Calculated properties

At the G0W0@ωB97X-D3(BJ)//ωB97X-D3(BJ) level, gaseous GeH(SiH3) (name: hydrido(silyl)germanium) shows a binding energy of occupied level 1 (counted from the highest, with levels of like energy grouped) of 8.8 eV, a binding energy of occupied level 2 (counted from the highest, with levels of like energy grouped) of 10.7 eV, a binding energy of occupied level 3 (counted from the highest, with levels of like energy grouped) of 12.5 eV, a binding energy of occupied level 4 (counted from the highest, with levels of like energy grouped) of 16.2 eV and a binding energy of occupied level 5 (counted from the highest, with levels of like energy grouped) of 18.3 eV.

At the r2SCAN on r2SCAN+rVV10 geometries level, a Cl atom (bonded to Cl, and to Si of the surface) of intact adsorbed Cl2 on bare β-Si3N4(0001) (coverage 0.67 per nm²) (remark: the surface is metastable, as it has a lower form; at best metastable, as a reacted form is lower; less sure, as electrons probably drifted into a level that the hole pulls down) shows a Bader charge of Cl (with the core hole, counting its charge) of 0.24 e and an adsorbate's gain of Bader electrons with the core hole (which overstates the charge transfer) of 0.52.

According to HSE06 on r2SCAN geometries, interstitial Pt at the 90° Shockley partial in Si (Fd-3m) (Burgers vector 1/6⟨112⟩, line along ⟨110⟩, glide plane (111), core structure: glide set, with the double-period reconstruction, one defect per 15.4 Å of line) (remark: the same calculation in r2SCAN missed its lab check) has a binding energy to the dislocation (positive if they attract, Fermi level 0.09 eV above the valence band) of 1.22 eV and a binding energy to the dislocation (positive if they attract, Fermi level 0.97 eV above the valence band) of 1.22 eV.

According to harmonic transition-state theory on rev-vdW-DF2, the reaction Ru(EtCp)(dmpd)* → Ru(CH3C(CH)CHC(CH2)CH3)(EtCp)* + H* on Ru(10-15) precovered with 1.2 (EtCp) per nm² (1.69 nm² cell, dmpd: 2,4-dimethylpentadienyl) (remark: this method missed its lab check on clean surfaces' barriers; may be too fast, as any rise to the separated fragments isn't counted) has a log10 of the forward rate constant in s⁻¹ (200 °C) of 10.2, a log10 of the forward rate constant in s⁻¹ (300 °C) of 10.7, a log10 of the forward rate constant in s⁻¹ (400 °C) of 11.0 and a log10 of the reaction probability per collision from the gas (300 °C, if the layer doesn't block it) of 0.0.

At the HSE06 level, F incorporated on the O sublattice paired with Ti incorporated on the Hf sublattice (FO–TiHf) in ordered Hf₀.₅Zr₀.₅O₂ (Pc) (polar orthorhombic phase, Hf and Zr in alternate (001) planes, charge 0, spin 1/2, on the O site with 2 Hf and 1 Zr at a mean 2.11 Å, about C1 symmetry, nucleus: Hf with 7 O at 2.02 to 2.29 Å, 3.72 Å from the atom with the most spin) (remark: hardly checked against measurements for such a metal; the isotropic part lacks core polarization) shows an isotropic ¹⁷⁷Hf hyperfine coupling a of -0.89 MHz and an axial ¹⁷⁷Hf hyperfine coupling b (A∥ = a + 2b) of -0.11 MHz.

According to rev-vdW-DF2, the reaction H2* → 2 H* on Ru/Si-terminated CsCl-type RuSi(110) precovered with 14.4 H per nm² (in-plane cell area 0.97 nm²) (remark: getting through the layer probably has a higher barrier) has a H-H distance in the transition state (breaking bond) of 1.25 Å, a magnitude of the transition state's imaginary frequency (rigid slab) of 749 cm-1, a net Bader charge on the adsorbate in the transition state of -0.12 e and a zero-point correction to the forward barrier of 0.02 eV.

At the HSE06 level, Si incorporated on the Se sublattice (SiSe) in monoclinic As₂Se₃ (4e Wyckoff site, 2 As neighbours, mean distance 2.43 Å) (remark: a charge may not be stable) shows a zero phonon line (electron capture at charge +1) of 1.21 eV, a relaxation energy (electron capture at charge +1) of 0.55 eV, an emission peak if radiative (electron capture at charge +1) of 0.66 eV and an emission width at 300 K (electron capture at charge +1) of 0.40 eV.

According to r²SCAN, N incorporated on the O sublattice (NO) in hexagonal La₂O₃ (N↑ − N↓ equivalent to 2 μB at q = +3 and 1 μB at q = +2) (remark: one charge is never the lowest (negative U); such barriers missed their lab check, and real ones can be far lower) has a Marcus capture barrier (electron capture at charge +3) of 1.10 eV.

At the r2SCAN on r2SCAN+rVV10 geometries level, a surface Zr atom (bonded to 6 O, and to N of the adsorbate; 0.9 Å below the adsorbate-free surface's top heavy atom) beside intact adsorbed trisilylamine on bare monoclinic-phase ZrO₂ (1̄11) substrate (areal coverage of 0.75 per square nanometer) (remark: at best metastable, as a reacted form is lower) shows a Bader charge of Zr (ground state) of 2.65 e and a Bader charge of Zr (with the core hole, counting its charge) of 2.67 e.

At the HSE06 ΔSCF on r2SCAN geometries level, Ca incorporated on the Al sublattice paired with O incorporated on the N sublattice (CaAl–ON) in wurtzite AlN (charge 0, atom: Al with 3 N at 1.85 to 1.89 Å and 1 O at 1.88 Å, 1.9 Å from the defect) (remark: such values missed their lab check, which had only other elements) shows a core-level Al 2p binding-energy shift (relative to the perfect crystal) of 0.67 eV.

At the HSE06 level, an In vacancy close to the interface between HfO₂ and the In-terminated InAs(001) surface (HfO₂ on the lower cation-terminated (001) side of InAs, interface 2, site 1.0 Å into the InAs with a coordination shell of 2 As and 2 O) (remark: one site in one model; the defect moves or rebonds away from this site; this method missed its lab check) shows an isotropic In-115 hyperfine coupling of the atom with the most spin (charge state 0) of 2909.1 MHz.

According to LDA on r2SCAN+rVV10 geometries, a free-standing (-111) film of 6 cation layers cut from monoclinic (P21/c) HfO2 (bare, doped with 2 Y for Hf and 1 O vacancy per 44 Å² cell, dopants in the middle layers) (remark: not checked against measurements) has a solution energy (taking up bixbyite Y2O3 and giving off monoclinic HfO2) of 0.730 eV per Y and a magnitude of the change on doping in the vacuum-level step of 0.47 eV.

At the ωB97M-V/SMD//B3LYP-D4 level, aqueous Al-Sb scission with HBr as the etching species (AlCl₂(H₂O)-SbH₂ cluster for AlSb) (direct mechanism with no adduct intermediate, 3 additional explicit waters, preformed etchant complex at 1 mol/L) (remark: this method missed its lab check; the change with temperature is unreliable; the metal has fewer neighbors than in many solids, so may react far more easily than its film; the metal may hold too few waters; ωB97M-V's barriers on metals are below measured ones) shows a Gibbs energy barrier at 80 °C (largest rise from the reactants or any minimum reached first) of 57.8 kJ/mol and a log10 of the Eyring rate per bond in s⁻¹ (80 °C, 1 mol/L of preassociated etchant) of 4.3.

At the rev-vdW-DF2 level, the band of the bend of IrH bonded to 9 Ir (the higher in wavenumber of 2 such; one mode per cell) at the reacting site after the step Pt(MeCp)Me3 → C9H15Pt* + H* (Pt(MeCp)Me3 dissociates at a C-H bond of the ring's methyl) on p(2×2)-O on Ir(111) at a quarter monolayer in fcc hollows (in-plane cell area of 1.0 nm²) (remark: such values missed their lab check in r2SCAN+rVV10; the product may have lower forms) shows a harmonic wavenumber of 524 cm-1.

At the PBEsol ΔSCF on r2SCAN geometries level, an N atom (bonded to 4 Ta at 2.02 to 2.15 Å; 2.7 Å from the defect's centre; 0.4 Å into the electrode from the electrode's outer plane) at interstitial N (1.6 Å into the amorphous HfO2 from the electrode's outer plane) in a stack of amorphous HfO2 between TaN(001) electrodes with 4.8 more O per nm² (remark: atoms' shifts narrowly missed their lab check; one small model of the interface; the stack has a lower, rebuilt form; includes a wider rearrangement of the stack) shows a core-level N 1s binding-energy shift (relative to the same atom without the defect) of -1.03 eV, an initial-state part of the N 1s shift (relative to the same atom without the defect) of -1.24 eV and a final-state (screening) part of the N 1s shift (relative to the same atom without the defect) of 0.21 eV.

According to r2SCAN+rVV10, the (110) surface of rock salt (Fm-3m) ZnO (with water at a chemical potential of -1.5 eV from a free molecule's energy at 0 K, lowest termination found) (remark: not checked against measurements) has a water coverage of 5.8 H2O per nm².

At the r²SCAN level, an O atom (bonded to 3 In and 1 Ga; 1.71 Å from the defect) at an O vacancy (charge +2; the missing O was bonded to 2 In and 1 Ga; nearest metals In at 2.0 Å, In at 2.1 Å, Ga at 2.4 Å, In at 2.9 Å and Ga at 3.4 Å) in amorphous In-Ga-O with In:Ga = 2:1 (remark: not checked against measurements; a learned potential made the glass; includes a lasting rearrangement of the glass; without the cell's charged background, about 0.2 eV higher per unit of positive charge; with the core hole its sign may differ) shows an initial-state O 1s binding-energy shift (relative to its element's mean in the defect-free film) of 0.05 eV and an initial-state O 1s binding-energy shift (relative to the same atom without the defect) of -0.04 eV.

According to rev-vdW-DF2, the band of the bend of OH bonded to two Al (the 2nd highest in wavenumber of 3 such; 3 modes per cell) at the reacting site after the step Ru(chd)(CO)3 → Ru(chd)(CO)2* + CO (chd = 1,3-cyclohexadiene) on hydroxylated α-Al2O3(0001), with 15.3 bridging OH per nm² (1.4 nm² cell) (remark: not checked against measurements; the product may have lower forms; less sure, as it couples to atoms that were held) has an infrared intensity (per cell, field normal to the surface) of 34 km/mol.

At the r²SCAN level, an O atom (bonded to 2 In and 2 Zn; 3.87 Å from the defect) at interstitial H (charge +1; as a hydroxyl; nearest metals In at 2.5 Å, Ga at 2.6 Å, In at 2.7 Å, In at 2.7 Å and In at 2.7 Å) in amorphous indium gallium zinc oxide with an atomic ratio of In:Ga:Zn = 3:1:1 (remark: such values missed their lab check; a learned potential made the glass) shows a quadrupole coupling C_Q of ¹⁷O of 2.49 MHz and a field-gradient asymmetry η of 0.27.

According to HSE06 on r2SCAN geometries, an O atom (bonded to 2 In and 1 Ga; 2.84 Å from the defect) at an O vacancy (charge +2; the missing O was bonded to 2 In and 1 Ga; nearest metals In at 2.3 Å, Ga at 2.3 Å, In at 2.4 Å, Ga at 3.2 Å and In at 3.4 Å) in amorphous In-Ga-O with In:Ga = 3:1 (remark: such values missed their lab check; a learned potential made the glass; includes a lasting rearrangement of the glass) has a quadrupole coupling C_Q of ¹⁷O of 6.35 MHz.

At the LC-ωPBE-D3(BJ)/SMD//B3LYP-D4 level, Sn-O scission by H₂SO₄(aq) in Sn(CH₃)(OH)₂-OSn(OH)₂CH₃ (Sn-oxo resist cluster model) (explicit solvation by 3 extra waters, 1 molar etchant in preassociated form, bond from metal to entering group formed first) (remark: this method missed its lab check; includes the metal's uptake of water; the metal may hold too few waters; forms with a further bridge, which can be much lower, were left out) shows a Gibbs energy of the reactant complex relative to the separated reactants (25 °C) of -63.3 kJ/mol and a Gibbs energy of the first transition state relative to the separated reactants (Sn-O forms, 25 °C) of -49.3 kJ/mol.

According to r²SCAN, MgAl2O4 (Fd-3m) (spinel structure, in shear on (111) along [1-10], other stresses relaxed) has a true shear stress (at 21% shear strain) of 11.5 GPa and a true shear stress (at 24.5% shear strain) of 12.5 GPa.

At the r2SCAN ΔSCF on r2SCAN+rVV10 geometries level, a surface Ta atom (bonded to 10 Ta, and to Cl and Al of the adsorbate; level with the adsorbate-free surface's top heavy atom) beside reacted AlMe2Cl (split into C2H5Al (on Ta), H (on Ta) and Cl (on Ta)) on pristine Ta(110) (areal coverage of 0.81 per square nanometer) (remark: its lab check passed, but had no case like this; other products may be lower) shows a core-level Ta 4f7/2 binding energy (from the Fermi level, calibrated to one measured line) of 21.99 eV, a core-level Ta 4f7/2 binding-energy shift (relative to the substrate's own line) of 0.42 eV, an initial-state part of the Ta 4f7/2 shift (relative to the substrate's own line) of 0.51 eV and a final-state (screening) part of the Ta 4f7/2 shift (relative to the substrate's own line) of -0.09 eV.

According to HSE06, a regular Si-Si bond with added H near the interface of SiO₂ on relaxed Si₀.₂₅Ge₀.₇₅(001) (at a depth of 0.7 Å in the Si₀.₂₅Ge₀.₇₅ from interface 2) (remark: one site in one model; not checked against measurements) has a binding energy (positive if bound) relative to a free H atom (charge 0 before and after) of 1.16 eV and a binding energy (positive if bound) relative to a free H atom (Fermi level at the VBM of Si0.25Ge0.75) of 1.64 eV.

At the harmonic transition-state theory on r2SCAN+rVV10//rev-vdW-DF2 level, the reaction AlI3* → AlI2* + I* on Al/Sc-terminated Al3Sc(111) precovered with 2.5 (MeCp) per nm² (in-plane cell area 2.03 nm²) (remark: the same calculation in rev-vdW-DF2 missed its lab check on clean surfaces' barriers; the surface itself rearranges; may include a further rebuilding of the surface; may be too fast, as any rise to the separated fragments isn't counted) shows a log10 of the reaction probability per collision from the gas (300 °C, if the layer doesn't block it) of 0.0.

According to BEEF-vdW on rev-vdW-DF2 geometries, an ordered monolayer of the phosphonic acid C18H39O3P (R-PO(OH)2 → RPO3* + H2, R = octadecyl) on pristine Al(111) (molecules packed at 4.15 per nm², 2 to a cell) (remark: not checked against measurements) has a work function of the uncoated surface of 4.27 eV.

According to r²SCAN, an O atom (bonded to 1 In and 2 Ga; 3.45 Å from the defect) at interstitial H (charge +1; as a hydroxyl; nearest metals Ga at 2.4 Å, Ga at 2.5 Å, In at 2.6 Å, In at 2.6 Å and In at 2.7 Å) in amorphous In-Ga oxide (In:Ga = 1:1) (remark: not checked against measurements; a learned potential made the glass; without the cell's charged background, about 0.2 eV higher per unit of positive charge; with the core hole its sign may differ) has an initial-state O 1s binding-energy shift (relative to its element's mean in the defect-free film) of 0.53 eV and an initial-state O 1s binding-energy shift (relative to the same atom without the defect) of -0.02 eV.

According to rev-vdW-DF2, the band of the bend of OH bonded to Si (one mode per cell) at the reacting site after the step O-H* + O-Si(nPr)Cl2* → (O)2Si(nPr)Cl* + HCl (earlier: Si(nPr)Cl3 binds at O-H and loses Cl as HCl) on amorphous SiO2 with 4.1 OH per nm² (1.5 nm² cell) (remark: such values missed their lab check in r2SCAN+rVV10; one small patch, and a learned potential made the glass; the product may have lower forms) has a harmonic wavenumber of 869 cm-1.

At the r²SCAN level, an O atom (bonded to 1 In and 4 Zn; to 1 In and 3 Zn without the defect; 2.95 Å from the defect) at interstitial H (charge +1; as a hydroxyl; nearest metals Zn at 2.4 Å, In at 2.5 Å, Zn at 2.5 Å, In at 2.6 Å and Zn at 2.7 Å) in amorphous indium gallium zinc oxide with an atomic ratio of In:Ga:Zn = 1:1:4 (remark: not checked against measurements; a learned potential made the glass; includes a lasting rearrangement of the glass; without the cell's charged background, about 0.2 eV higher per unit of positive charge; with the core hole its sign may differ) shows an initial-state O 1s binding-energy shift (relative to its element's mean in the defect-free film) of -0.12 eV and an initial-state O 1s binding-energy shift (relative to the same atom without the defect) of 0.20 eV.

According to r²SCAN, an Rh atom inserted into amorphous GeSe (in the +1 charge state, mean over the most stable site of each cell) (remark: this method missed its lab check; a learned potential made the glass) has a distance from Rh to its nearest atom of 2.38 Å.

According to DD-PBE0, O interstitial in 1:2:1 (In:Ga:Zn) amorphous In-Ga-Zn oxide (at a site where it rests at charge 0 as a peroxide ion, with O bonded to Ga at 1.87 Å, Zn at 2.22 Å, and O bonded to Zn at 1.96 Å, In at 2.15 Å, Fermi level at the conduction band minimum, against ½O2) (remark: a learned potential made the glass; not checked against measurements, and a related check on crystals missed; a single hole may be bound too weakly; one site in one model; includes a lasting rearrangement of the glass) has a formation energy (charge -1) of -0.11 eV.

At the r2SCAN+rVV10 level, the removal of one surface atom as GeF2(g) on germanium (111), monolayer hydrogen-terminated (one H per top Ge atom), after 4.8 H per nm² are replaced by fluorine (surface area of 1.25 nm² per cell) (remark: not checked against measurements; an upper bound) shows a removal energy (at the easiest site found, with any ligands taken from the surface) of 3.44 eV.